Computed values

## Si6B7P7H36 [R3]
r²SCAN results
energy of formation: -0.1 eV per atom